Relaxed structures from a DFT study of these cases:
- tetrakis(dimethylamido)hafnium adsorbed on a full inhibitor layer of 3-hexyne (bound by hexyne → C6H10*; 0.6 per nm²) on a disordered RuO2 layer on Ru(0001), with 3.8 OH per nm² (a model of ruthenium's native oxide)
- the reaction O-H* + Hf(NMe2)4 → O-Hf(NMe2)3* + HNMe2 (Hf(NMe2)4 = tetrakis(dimethylamido)hafnium) at a full inhibitor layer of 3-hexyne (bound by hexyne → C6H10*; 0.6 per nm²) on a disordered RuO2 layer on Ru(0001), with 3.8 OH per nm² (a model of ruthenium's native oxide)

They can include metastable forms and reference structures, such as a clean host or a free molecule. Learned potentials proposed many of the starting structures, and made any amorphous part.

A slab (C14H40HfN4O35Ru91, net moment 0.3 μB), relaxed in r2SCAN+rVV10 with the first 25 atoms held:
185
Lattice="13.485 0 0 -6.7425 11.6784 0 0 0 27.5" pbc="T T F"
Ru 1.348 0.779 6
Ru 4.045 0.779 6
Ru 6.742 0.779 6
Ru 9.439 0.779 6
Ru 12.136 0.779 6
Ru 0 3.114 6
Ru 2.697 3.114 6
Ru 5.394 3.114 6
Ru 8.091 3.114 6
Ru 10.788 3.114 6
Ru -1.349 5.45 6
Ru 1.348 5.45 6
Ru 4.045 5.45 6
Ru 6.742 5.45 6
Ru 9.439 5.45 6
Ru -2.697 7.786 6
Ru 0 7.786 6
Ru 2.697 7.786 6
Ru 5.394 7.786 6
Ru 8.091 7.786 6
Ru -4.046 10.121 6
Ru -1.349 10.121 6
Ru 1.348 10.121 6
Ru 4.045 10.121 6
Ru 6.742 10.121 6
Ru 5.389 1.552 8.015
Ru 1.334 3.901 8.022
Ru 4.039 3.898 8.036
Ru 6.75 3.894 8.04
Ru 9.439 3.885 8.018
Ru -2.683 6.227 8.023
Ru -0.02 6.244 8.03
Ru -1.353 8.564 8.046
Ru 1.356 8.564 8.04
Ru 6.747 8.559 8.037
Ru -5.377 10.919 8.041
Ru -2.702 10.888 8.036
Ru -0.002 1.54 8.074
Ru 8.097 1.544 8.053
Ru 10.788 1.54 8.08
Ru 2.668 1.567 8.061
Ru -1.361 3.897 8.055
Ru 2.736 6.232 8.055
Ru 5.407 6.211 8.086
Ru 8.075 6.244 8.063
Ru -4.049 8.545 8.053
Ru 4.077 8.589 8.068
Ru 0.003 10.889 8.064
Ru 2.72 10.889 8.102
Ru 5.398 10.918 8.07
Ru 9.44 5.43 10.042
Ru 1.335 5.529 10.02
Ru 6.679 0.749 10.101
Ru 4.031 0.868 10.08
Ru 5.471 3.057 10.076
Ru 8.093 3.061 10.076
Ru 10.743 3.095 10.063
Ru -0.036 3.194 10.072
Ru 2.574 3.165 10.118
Ru 6.777 5.357 10.146
Ru -2.7 7.733 10.096
Ru -0.025 7.802 10.109
Ru 2.783 7.791 10.097
Ru -3.979 10.063 10.114
Ru -1.299 10.127 10.137
Ru 6.824 10.276 10.08
Ru 1.331 0.848 10.195
Ru 12.172 0.841 10.247
Ru 9.421 0.851 10.192
Ru -1.306 5.45 10.179
Ru 4.118 5.446 10.189
Ru 5.424 7.696 10.166
Ru 8.163 7.776 10.165
Ru 1.252 10.023 10.155
Ru 4.253 10.06 10.283
O 2.601 10.779 11.385
O -0.604 4.292 11.769
O 8.748 2.198 11.895
O 9.495 5.072 11.948
O -2.832 9.846 11.859
O 6.477 0.592 12.022
O 3.989 1.33 11.95
O 1.172 6.149 11.966
O 2.254 3.503 12.073
O 5.669 7.411 12.091
O 2.981 8.012 12.063
O 1.294 1.033 12.232
O 11.952 1.165 12.235
Ru 4.167 3.314 12.157
O 8.39 7.622 12.21
O 5.061 9.989 12.214
O 6.871 4.818 12.292
Ru 6.803 8.949 12.262
O 4.216 5.31 12.379
Ru 6.491 11.393 12.38
Ru -3.923 11.539 12.357
Ru 6.731 2.496 12.493
Ru -3.038 7.99 12.648
Ru -2.15 5.433 12.737
Ru -0.305 7.52 12.678
Ru 1.67 9.413 12.7
Ru -0.896 10.427 12.747
O -5.428 10.31 12.932
Ru 0.908 4.58 13.097
Ru 2.657 6.475 13.206
Ru 8.284 5.802 13.29
O 10.94 3.63 13.414
Ru 5.78 6.012 13.455
O -1.486 8.69 13.601
Ru 9.185 2.695 13.715
O 5.119 2.628 13.759
O -0.534 5.832 13.789
O -3.392 6.474 13.846
O 1.278 7.844 13.822
O 0.651 10.593 13.785
O 0.283 3.044 13.856
O -2.464 11.315 13.867
H 4.568 0.554 14.031
Ru 12.134 2.209 14.021
H 7.622 0.701 14.061
H 3.046 9.806 14.075
O 7.533 1.671 14.21
H 5.349 3.338 14.42
O 8.403 4.208 14.368
O 4.258 6.936 14.423
H 5.627 9.084 14.415
O 2.326 4.921 14.566
O 13.11 0.469 14.655
O 10.353 1.532 14.664
O 7.168 6.852 14.734
H 0.55 0.712 14.8
O 5.713 4.746 15.016
H 4.136 6.439 15.245
C 3.148 9.827 15.247
H 1.846 5.268 15.33
H 2.961 8.783 15.52
C 5.487 9.388 15.471
N 4.401 10.313 15.612
H 2.332 10.474 15.569
H -4.186 8.058 15.829
H 6.422 9.826 15.814
H -1.855 4.835 15.897
N -1.326 2.782 16.034
H 10.256 3.729 16.02
C 7.088 6.316 15.999
H 5.302 8.458 16.022
C 6.338 5.184 16.11
H 0.338 4.075 16.213
Hf 11.457 0.612 16.331
H 0.739 2.353 16.283
C -2.211 3.905 16.359
H -3.652 6.524 16.496
C -0.002 3.096 16.571
H -5.772 11.197 16.595
H 8.743 2.331 16.675
C -4.235 7.42 16.713
H 3.984 4.04 16.892
H 6.387 3.336 17.096
C 7.802 7.075 17.062
H 7.725 0.983 17.18
C 6.084 4.364 17.329
H 7.259 8.008 17.258
C 8.627 1.56 17.437
H -2.237 4.044 17.447
N 9.794 0.71 17.51
H -3.765 7.954 17.54
C -5.983 11.481 17.627
H -0.053 3.126 17.665
C 4.604 4.378 17.725
N 12.886 0.27 17.795
H 1.492 0.574 17.918
H 4.288 5.387 18.003
H 7.763 6.496 17.987
H 6.709 4.704 18.155
H 1.974 10.71 18.213
H -5.779 10.601 18.256
H 8.434 2.058 18.399
H 3.718 10.664 18.524
C 2.848 11.324 18.478
H 4.421 3.72 18.576
C 12.685 0.668 19.176
H 11.69 1.089 19.322
H 9.415 0.044 19.489
H -0.062 1.427 19.482
H 6.061 11.496 19.865

A slab (C14H40HfN4O35Ru91, net moment 0.5 μB), relaxed in r2SCAN+rVV10 with the first 25 atoms held:
185
Lattice="13.485 0 0 -6.7425 11.6784 0 0 0 27.5" pbc="T T F"
Ru 1.348 0.779 6
Ru 4.045 0.779 6
Ru 6.742 0.779 6
Ru 9.439 0.779 6
Ru 12.136 0.779 6
Ru 0 3.114 6
Ru 2.697 3.114 6
Ru 5.394 3.114 6
Ru 8.091 3.114 6
Ru 10.788 3.114 6
Ru -1.349 5.45 6
Ru 1.348 5.45 6
Ru 4.045 5.45 6
Ru 6.742 5.45 6
Ru 9.439 5.45 6
Ru -2.697 7.786 6
Ru 0 7.786 6
Ru 2.697 7.786 6
Ru 5.394 7.786 6
Ru 8.091 7.786 6
Ru -4.046 10.121 6
Ru -1.349 10.121 6
Ru 1.348 10.121 6
Ru 4.045 10.121 6
Ru 6.742 10.121 6
Ru 5.389 1.551 8.015
Ru 1.334 3.901 8.022
Ru 4.04 3.897 8.035
Ru 6.75 3.893 8.04
Ru 9.438 3.885 8.018
Ru -2.683 6.227 8.024
Ru -0.02 6.245 8.031
Ru -1.352 8.564 8.047
Ru 1.356 8.563 8.04
Ru 6.748 8.559 8.036
Ru -5.376 10.918 8.041
Ru -2.701 10.887 8.036
Ru -0.002 1.541 8.073
Ru 8.097 1.544 8.054
Ru 10.788 1.54 8.079
Ru 2.669 1.566 8.06
Ru -1.361 3.897 8.056
Ru 2.735 6.231 8.055
Ru 5.408 6.21 8.085
Ru 8.075 6.244 8.064
Ru -4.049 8.545 8.053
Ru 4.077 8.589 8.067
Ru 0.003 10.889 8.065
Ru 2.72 10.889 8.102
Ru 5.399 10.918 8.07
Ru 9.442 5.43 10.043
Ru 1.336 5.529 10.02
Ru 6.679 0.749 10.103
Ru 4.031 0.868 10.08
Ru 5.471 3.056 10.077
Ru 8.094 3.06 10.077
Ru 10.744 3.095 10.063
Ru -0.036 3.195 10.073
Ru 2.576 3.165 10.116
Ru 6.778 5.356 10.147
Ru -2.7 7.732 10.097
Ru -0.025 7.803 10.11
Ru 2.784 7.791 10.096
Ru -3.98 10.063 10.114
Ru -1.298 10.126 10.139
Ru 6.826 10.276 10.081
Ru 1.331 0.847 10.191
Ru 12.173 0.84 10.245
Ru 9.422 0.851 10.192
Ru 4.118 5.447 10.187
Ru -1.306 5.45 10.18
Ru 5.424 7.695 10.164
Ru 8.164 7.776 10.165
Ru 1.252 10.023 10.154
Ru 4.254 10.059 10.283
O 2.603 10.78 11.384
O -0.606 4.297 11.771
O 3.989 1.329 11.95
O 8.749 2.202 11.9
O -2.826 9.845 11.856
O 6.477 0.591 12.024
O 9.502 5.074 11.951
O 1.171 6.151 11.966
O 2.255 3.504 12.07
O 5.673 7.407 12.087
O 2.982 8.014 12.061
O 1.295 1.028 12.228
O 11.951 1.166 12.233
Ru 4.166 3.311 12.158
O 8.391 7.621 12.208
O 5.062 9.985 12.213
O 6.874 4.81 12.292
Ru 6.805 8.948 12.259
O 4.215 5.308 12.375
Ru 6.489 11.392 12.381
Ru -3.922 11.536 12.356
Ru 6.733 2.496 12.493
Ru -2.148 5.436 12.746
Ru -0.304 7.522 12.68
Ru -3.038 7.992 12.651
Ru 1.672 9.414 12.699
Ru -0.893 10.427 12.749
O -5.427 10.308 12.929
Ru 0.91 4.583 13.097
Ru 2.659 6.476 13.203
Ru 8.284 5.799 13.291
O 10.945 3.632 13.422
Ru 5.779 6.01 13.449
O -1.485 8.691 13.604
Ru 9.188 2.701 13.719
O 5.119 2.626 13.759
O 0.293 3.039 13.848
O -0.53 5.835 13.795
O 1.282 7.845 13.822
O 0.655 10.594 13.787
O -3.397 6.481 13.857
O -2.465 11.315 13.866
H 4.566 0.554 14.028
Ru 12.143 2.208 14.015
H 7.624 0.707 14.065
H 3.06 9.795 14.073
O 7.535 1.677 14.212
H 5.345 3.335 14.421
O 8.402 4.21 14.379
O 4.262 6.946 14.413
H 5.635 9.062 14.422
O 13.12 0.465 14.642
O 2.332 4.92 14.562
O 10.363 1.549 14.671
O 7.169 6.852 14.723
H 0.561 0.71 14.78
O 5.694 4.751 15.018
H 4.143 6.464 15.244
C 3.162 9.824 15.244
H 1.856 5.266 15.329
H 2.973 8.782 15.525
C 5.506 9.388 15.472
N 4.417 10.311 15.606
H 2.348 10.474 15.563
H 6.441 9.842 15.793
H -1.806 4.824 15.928
N -1.291 2.766 16.03
H 10.3 3.725 16.027
C 7.064 6.332 15.991
H 5.338 8.47 16.049
C 6.306 5.207 16.11
H 0.383 4.045 16.21
H -3.675 6.609 16.235
Hf 11.464 0.61 16.327
H 0.773 2.32 16.263
C -2.167 3.888 16.372
C 0.038 3.065 16.561
H -5.762 11.231 16.6
H 8.775 2.365 16.694
H 7.852 8.107 16.786
H 3.989 3.973 16.87
C 7.84 7.044 17.043
H 7.735 1.015 17.146
H 6.421 3.4 17.167
C 9.276 6.529 17.182
C 8.639 1.574 17.431
C 6.057 4.418 17.35
N 9.797 0.71 17.499
H -2.193 4.009 17.463
H 9.273 5.48 17.483
C -5.987 11.482 17.638
H -0.006 3.086 17.656
C 4.568 4.367 17.707
N 12.878 0.262 17.803
H 4.193 5.367 17.944
H -3.665 7.103 17.936
H 1.482 0.567 17.962
H 7.317 6.957 17.999
H 6.644 4.825 18.175
H -5.788 10.583 18.242
H 1.954 10.709 18.162
H 8.438 2.048 18.405
C 2.832 11.31 18.446
H 3.695 10.641 18.488
H 4.396 3.729 18.574
C 12.666 0.635 19.189
H 11.666 1.043 19.336
H 9.394 0.014 19.462
H -0.091 1.396 19.512
H 6.047 11.453 19.865

A slab (C6H16O35Ru91, net moment 1.9 μB), relaxed in r2SCAN+rVV10 with the first 25 atoms held:
148
Lattice="13.485 0 0 -6.7425 11.6784 0 0 0 25" pbc="T T F"
Ru 1.348 0.779 6
Ru 4.045 0.779 6
Ru 6.742 0.779 6
Ru 9.439 0.779 6
Ru 12.136 0.779 6
Ru 0 3.114 6
Ru 2.697 3.114 6
Ru 5.394 3.114 6
Ru 8.091 3.114 6
Ru 10.788 3.114 6
Ru -1.349 5.45 6
Ru 1.348 5.45 6
Ru 4.045 5.45 6
Ru 6.742 5.45 6
Ru 9.439 5.45 6
Ru -2.697 7.786 6
Ru 0 7.786 6
Ru 2.697 7.786 6
Ru 5.394 7.786 6
Ru 8.091 7.786 6
Ru -4.046 10.121 6
Ru -1.349 10.121 6
Ru 1.348 10.121 6
Ru 4.045 10.121 6
Ru 6.742 10.121 6
Ru 5.387 1.551 8.018
Ru 1.339 3.899 8.032
Ru 4.033 3.895 8.042
Ru 6.751 3.89 8.044
Ru 9.435 3.882 8.015
Ru -2.68 6.229 8.022
Ru -0.015 6.244 8.031
Ru -4.046 8.546 8.048
Ru 1.356 8.564 8.037
Ru 6.746 8.555 8.018
Ru -5.377 10.918 8.038
Ru -2.701 10.887 8.04
Ru 0.005 1.54 8.067
Ru 8.094 1.546 8.06
Ru 10.779 1.547 8.072
Ru 2.664 1.568 8.071
Ru -1.362 3.894 8.055
Ru 2.735 6.227 8.059
Ru 5.406 6.207 8.086
Ru 8.073 6.24 8.06
Ru -1.347 8.568 8.05
Ru 4.075 8.587 8.066
Ru -0.002 10.89 8.065
Ru 2.714 10.888 8.102
Ru 5.39 10.915 8.068
Ru 9.442 5.432 10.034
Ru 1.337 5.528 10.033
Ru 6.68 0.754 10.11
Ru 4.028 0.875 10.095
Ru 5.468 3.061 10.076
Ru 8.087 3.056 10.098
Ru 10.744 3.097 10.06
Ru -0.041 3.194 10.077
Ru -2.693 7.741 10.093
Ru -0.015 7.796 10.112
Ru 2.777 7.787 10.095
Ru 8.164 7.782 10.148
Ru 1.252 10.026 10.149
Ru -3.995 10.076 10.106
Ru 6.817 10.25 10.054
Ru 1.315 0.836 10.232
Ru 12.161 0.814 10.175
Ru 9.424 0.854 10.195
Ru 2.556 3.158 10.156
Ru -1.304 5.44 10.164
Ru 4.116 5.45 10.197
Ru 6.775 5.36 10.15
Ru 5.431 7.702 10.152
Ru -1.3 10.12 10.165
Ru 4.253 10.059 10.279
O 2.607 10.782 11.382
O -0.582 4.289 11.778
O -2.738 9.898 11.829
O 8.774 2.234 11.927
O 9.481 5.122 11.941
O 6.517 0.624 12.039
O 4.014 1.353 11.963
O 1.193 6.106 12.001
O 2.229 3.482 12.133
O 5.696 7.426 12.075
O 2.979 8.001 12.062
O 11.895 1.128 12.198
Ru 4.161 3.338 12.164
O 8.417 7.663 12.181
Ru 6.827 8.968 12.239
O 5.09 9.995 12.224
O 1.304 1.051 12.262
O 6.866 4.842 12.309
O 4.208 5.331 12.409
Ru 6.54 11.395 12.375
Ru -3.898 11.551 12.352
Ru 6.777 2.534 12.501
Ru -3.007 8.046 12.638
Ru -2.15 5.5 12.7
Ru -0.28 7.516 12.68
Ru 1.676 9.399 12.67
Ru -0.827 10.475 12.777
O -5.379 10.293 12.905
Ru 0.874 4.568 13.156
Ru 2.67 6.485 13.237
O 10.968 3.659 13.257
Ru 8.282 5.86 13.269
Ru 5.773 6.064 13.466
O -1.442 8.721 13.587
Ru 9.276 2.78 13.749
Ru 12.059 2.109 13.809
O 5.163 2.7 13.771
O -0.557 5.854 13.773
O -3.387 6.528 13.826
O 1.3 7.853 13.817
O 0.747 10.603 13.784
O -2.431 11.323 13.865
O 0.109 3.046 14.038
H 4.576 0.558 14.073
H 7.69 0.78 14.11
O 7.606 1.75 14.238
O 8.432 4.281 14.348
O 12.898 0.3 14.389
H 5.415 3.4 14.426
O 4.282 7.095 14.39
O 2.254 4.997 14.637
H 2.949 4.322 14.654
O 7.167 6.952 14.671
H 5.455 11.436 14.776
O 10.522 1.916 14.859
O 5.708 4.861 15.08
H 4.161 6.793 15.3
C 7.159 6.44 15.942
H 7.905 9.112 15.953
C 6.384 5.329 16.131
H 6.934 2.669 16.5
H 9.09 6.988 16.551
C 8.057 7.153 16.884
C 7.783 8.659 16.938
H 8.208 3.577 17.305
H 6.766 8.858 17.282
C 7.156 3.295 17.365
C 6.263 4.54 17.39
H 5.216 4.243 17.503
H -5.006 9.149 17.619
H 7.971 6.705 17.875
H 6.515 5.169 18.244
H 7.006 2.703 18.269

A slab (C14H40HfN4O35Ru91, net moment 2.2 μB), relaxed in r2SCAN+rVV10 with the first 25 atoms held:
185
Lattice="13.485 0 0 -6.7425 11.6784 0 0 0 27.5" pbc="T T F"
Ru 1.348 0.779 6
Ru 4.045 0.779 6
Ru 6.742 0.779 6
Ru 9.439 0.779 6
Ru 12.136 0.779 6
Ru 0 3.114 6
Ru 2.697 3.114 6
Ru 5.394 3.114 6
Ru 8.091 3.114 6
Ru 10.788 3.114 6
Ru -1.349 5.45 6
Ru 1.348 5.45 6
Ru 4.045 5.45 6
Ru 6.742 5.45 6
Ru 9.439 5.45 6
Ru -2.697 7.786 6
Ru 0 7.786 6
Ru 2.697 7.786 6
Ru 5.394 7.786 6
Ru 8.091 7.786 6
Ru -4.046 10.121 6
Ru -1.349 10.121 6
Ru 1.348 10.121 6
Ru 4.045 10.121 6
Ru 6.742 10.121 6
Ru 5.388 1.55 8.013
Ru -1.361 3.892 8.049
Ru 1.338 3.898 8.024
Ru 4.037 3.899 8.038
Ru 6.749 3.895 8.036
Ru 9.437 3.888 8.017
Ru -2.684 6.229 8.024
Ru -0.017 6.244 8.028
Ru -4.047 8.548 8.05
Ru -1.35 8.568 8.045
Ru 1.361 8.562 8.043
Ru 6.746 8.56 8.028
Ru -5.38 10.917 8.039
Ru -2.704 10.889 8.039
Ru 0.004 1.536 8.076
Ru 8.097 1.542 8.054
Ru 10.786 1.543 8.074
Ru 2.664 1.562 8.065
Ru 2.74 6.236 8.062
Ru 5.406 6.211 8.09
Ru 8.075 6.242 8.064
Ru 4.076 8.589 8.077
Ru -0.001 10.887 8.062
Ru 2.717 10.887 8.109
Ru 5.391 10.92 8.071
Ru 9.441 5.432 10.044
Ru 1.339 5.529 10.018
Ru 6.683 0.753 10.099
Ru 4.032 0.877 10.093
Ru 5.481 3.056 10.069
Ru 8.094 3.062 10.073
Ru 10.742 3.097 10.056
Ru -0.038 3.197 10.073
Ru 2.562 3.155 10.129
Ru 6.774 5.361 10.15
Ru -2.695 7.741 10.092
Ru -0.022 7.798 10.101
Ru 2.791 7.784 10.124
Ru 1.252 10.028 10.149
Ru -3.992 10.074 10.112
Ru 6.814 10.263 10.069
Ru 1.32 0.834 10.235
Ru 12.166 0.85 10.232
Ru 9.425 0.85 10.19
Ru -1.312 5.439 10.156
Ru 4.116 5.453 10.202
Ru 5.432 7.705 10.17
Ru 8.162 7.786 10.156
Ru -1.3 10.122 10.154
Ru 4.247 10.064 10.288
O 2.605 10.776 11.388
O -0.623 4.27 11.774
O -2.769 9.885 11.833
O 8.741 2.276 11.899
O 6.518 0.642 12.027
O 4.008 1.357 11.96
O 9.483 5.064 11.956
O 1.185 6.157 11.953
Ru 4.165 3.358 12.132
O 2.235 3.47 12.082
O 5.683 7.433 12.092
O 3.002 7.955 12.12
O 11.958 1.239 12.212
O 8.413 7.654 12.196
Ru 6.814 8.983 12.248
O 5.072 10.016 12.238
O 1.298 1.07 12.259
O 6.843 4.848 12.32
Ru -3.918 11.556 12.343
O 4.198 5.332 12.414
Ru 6.488 11.453 12.39
Ru 6.731 2.573 12.494
Ru -3.018 8.035 12.636
Ru -2.157 5.47 12.701
Ru -0.294 7.525 12.672
Ru 1.689 9.362 12.659
Ru -0.824 10.45 12.747
O -5.425 10.333 12.922
Ru 0.913 4.592 13.061
Ru 8.275 5.849 13.269
Ru 2.624 6.42 13.276
O 10.979 3.695 13.477
Ru 5.759 6.071 13.486
O -1.458 8.718 13.594
Ru 9.19 2.813 13.712
O -0.536 5.825 13.733
O 0.757 10.589 13.746
O 5.132 2.759 13.778
O -3.392 6.52 13.829
O 1.278 7.832 13.833
O -2.355 11.353 13.841
H 4.681 0.599 13.938
H 7.679 0.794 14.049
Ru 12.038 2.184 14.103
O 0.326 3.042 14.112
O 7.54 1.753 14.21
O 12.771 0.282 14.448
H 5.381 3.468 14.422
O 8.428 4.299 14.447
O 4.233 7.035 14.434
O 2.218 4.854 14.543
O 10.236 1.651 14.648
O 7.177 6.998 14.628
H 5.273 11.417 14.711
H 2.719 2.632 14.755
H 1.366 0.795 14.898
O 5.746 4.914 15.16
H 4.137 6.652 15.317
H 2.99 0.304 15.44
C 2.124 0.931 15.663
N 2.509 2.359 15.717
H -2.399 4.692 15.696
H 7.937 9.229 15.755
C 7.196 6.551 15.924
H -0.317 7.795 15.895
Hf 0.776 3.951 16.018
H -1.499 6.497 15.987
N -1.281 2.93 16.072
H 4.529 1.884 16.164
C 6.446 5.441 16.172
H 2.011 7.356 16.236
H 4.086 3.596 16.295
C 11.154 3.894 16.434
C 3.747 2.579 16.481
H 10.179 3.402 16.494
N 0.473 5.93 16.476
C -0.603 6.896 16.456
H 9.14 7.145 16.467
H 1.705 0.601 16.611
H 6.723 2.773 16.562
H -0.551 1.097 16.841
C 8.11 7.328 16.804
C 7.837 8.835 16.768
H 11.168 1.275 16.882
C 1.696 6.563 16.93
C 12.12 1.802 17.012
H 2.514 5.835 17.017
H 6.826 9.056 17.117
H 8.139 3.493 17.302
C 7.063 3.358 17.417
H -2.105 4.329 17.416
H -4.939 9.362 17.407
H 3.563 2.451 17.545
C 6.364 4.719 17.476
H -0.857 7.217 17.481
H 5.31 4.584 17.738
H 8.043 6.951 17.826
H 1.569 7.018 17.925
H 12.182 2.173 18.039
H 1.742 1.56 18.104
N 0.995 3.544 18.067
H 6.881 2.788 18.329
H 6.804 5.334 18.262
H 0.116 5.375 18.668
C 1.394 2.342 18.769
C 0.493 4.451 19.095
H 0.56 1.924 19.355
H 2.2 2.548 19.492
H -0.323 3.978 19.667
H 1.278 4.696 19.827

A slab (C12H33HfN3O35Ru91, net moment 2.3 μB), relaxed in r2SCAN+rVV10 with the first 25 atoms held:
175
Lattice="13.485 0 0 -6.7425 11.6784 0 0 0 27.5" pbc="T T F"
Ru 1.348 0.779 6
Ru 4.045 0.779 6
Ru 6.742 0.779 6
Ru 9.439 0.779 6
Ru 12.136 0.779 6
Ru 0 3.114 6
Ru 2.697 3.114 6
Ru 5.394 3.114 6
Ru 8.091 3.114 6
Ru 10.788 3.114 6
Ru -1.349 5.45 6
Ru 1.348 5.45 6
Ru 4.045 5.45 6
Ru 6.742 5.45 6
Ru 9.439 5.45 6
Ru -2.697 7.786 6
Ru 0 7.786 6
Ru 2.697 7.786 6
Ru 5.394 7.786 6
Ru 8.091 7.786 6
Ru -4.046 10.121 6
Ru -1.349 10.121 6
Ru 1.348 10.121 6
Ru 4.045 10.121 6
Ru 6.742 10.121 6
Ru 5.389 1.551 8.017
Ru -1.361 3.893 8.048
Ru 1.336 3.9 8.019
Ru 4.042 3.9 8.034
Ru 6.748 3.892 8.04
Ru 9.437 3.887 8.018
Ru -2.686 6.229 8.024
Ru -0.019 6.245 8.03
Ru -1.352 8.568 8.049
Ru 1.357 8.561 8.042
Ru 6.746 8.561 8.029
Ru -5.379 10.915 8.039
Ru -2.702 10.887 8.039
Ru 0 1.54 8.074
Ru 8.096 1.544 8.056
Ru 10.787 1.541 8.074
Ru 2.669 1.561 8.055
Ru 2.738 6.236 8.058
Ru 5.408 6.212 8.087
Ru 8.075 6.242 8.066
Ru -4.048 8.547 8.054
Ru 4.078 8.591 8.074
Ru -0.001 10.889 8.065
Ru 2.718 10.888 8.109
Ru 5.394 10.919 8.074
Ru 9.443 5.431 10.048
Ru 1.341 5.53 10.016
Ru 6.684 0.752 10.106
Ru 4.031 0.871 10.087
Ru 5.466 3.059 10.08
Ru 8.095 3.061 10.08
Ru 10.742 3.092 10.057
Ru -0.036 3.195 10.069
Ru 2.579 3.157 10.106
Ru 6.774 5.357 10.15
Ru -2.697 7.737 10.097
Ru -0.028 7.8 10.104
Ru 2.79 7.791 10.113
Ru 1.254 10.027 10.146
Ru -3.986 10.072 10.116
Ru 6.821 10.265 10.075
Ru 1.329 0.831 10.194
Ru 9.426 0.849 10.191
Ru 12.175 0.846 10.239
Ru -1.316 5.444 10.152
Ru 4.115 5.45 10.189
Ru 5.428 7.701 10.171
Ru 8.162 7.782 10.166
Ru -1.299 10.124 10.155
Ru 4.25 10.064 10.29
O 2.6 10.782 11.39
O -0.636 4.296 11.76
O -2.798 9.866 11.849
O 8.76 2.278 11.908
O 1.166 6.212 11.933
O 6.511 0.622 12.033
O 4.003 1.333 11.955
O 2.246 3.473 12.041
O 9.502 5.075 11.964
O 5.683 7.42 12.091
O 2.993 7.99 12.103
O 1.304 1.032 12.227
O 11.957 1.224 12.222
Ru 4.157 3.316 12.164
O 8.403 7.637 12.212
Ru 6.809 8.972 12.25
O 5.067 10.001 12.241
O 6.856 4.822 12.311
O 4.193 5.316 12.386
Ru 6.484 11.437 12.397
Ru -3.918 11.543 12.37
Ru 6.749 2.54 12.5
Ru -2.149 5.479 12.726
Ru -0.316 7.538 12.7
Ru -3.032 8.021 12.657
Ru 1.669 9.386 12.666
Ru -0.856 10.444 12.771
O -5.434 10.318 12.927
Ru 0.921 4.613 12.996
Ru 2.629 6.448 13.238
Ru 8.274 5.823 13.286
O 11.007 3.689 13.491
Ru 5.75 6.035 13.463
O -1.485 8.716 13.629
Ru 9.227 2.79 13.73
O 5.133 2.666 13.768
O -0.512 5.819 13.766
O 1.282 7.848 13.831
O 0.73 10.596 13.764
O -3.402 6.508 13.855
O -2.437 11.328 13.864
H 4.586 0.569 14.027
H 7.699 0.762 14.047
O 0.385 3.005 14
Ru 12.077 2.18 14.107
O 7.574 1.725 14.202
H 5.337 3.379 14.429
O 4.236 7.019 14.409
O 12.9 0.325 14.458
O 8.435 4.268 14.45
O 2.252 4.87 14.495
O 10.286 1.651 14.686
O 7.142 6.9 14.687
H 5.455 11.441 14.809
H 2.435 1.648 14.973
O 5.67 4.817 15.068
H 4.12 6.632 15.288
H -2.375 4.632 15.747
Hf 0.934 3.922 15.795
C 2.693 1.549 16.034
C 7.094 6.399 15.963
H 7.83 9.077 15.97
H 3.789 1.571 16.118
N -1.163 2.923 16.055
C 6.316 5.291 16.134
H -1.365 6.392 16.336
H 2.35 0.557 16.361
H -0.036 7.543 16.357
H 6.608 2.593 16.469
C 11.238 3.825 16.468
H 10.29 3.284 16.554
H 9.004 6.97 16.631
H -0.314 1.115 16.754
N 2.084 2.617 16.814
N 0.49 5.575 16.886
C -0.458 6.668 16.87
H 2.143 6.904 16.935
C 7.958 7.129 16.926
H 11.415 1.275 17.036
C 12.373 1.809 17.016
C 7.671 8.634 16.954
C 6.888 3.178 17.345
H 7.964 3.354 17.287
H 2.534 5.221 17.334
H 6.637 8.826 17.25
H -2.001 4.258 17.443
C 6.129 4.509 17.389
C 1.765 6.003 17.444
H 5.056 4.312 17.503
H -5.152 9.136 17.661
H 7.84 6.693 17.92
H -0.732 6.978 17.89
H -0.919 2.203 18.021
C 2.412 2.525 18.216
H 6.68 2.588 18.24
H 6.444 5.1 18.25
H 3.5 2.559 18.383
H 1.695 6.223 18.519
H 2.051 1.58 18.648
H 1.955 3.343 18.778
